DFT results

MoTe2, sheet, +1.6% biaxial strain in its plane | PBEsol | mean distance to the nearest neighbour: 2.718 Å | height between the outermost atoms: 4.062 Å | shortest distance from Mo to its first shell of neighbours: 2.677 Å | longest distance from Mo to its first shell of neighbours: 2.908 Å
InGaPSb [Pmm2], on the lattice of InGaAsSb | PBE | mean distance to the nearest neighbour: 2.652 Å | mean distance from the P site to its 4 nearest neighbours: 2.570 Å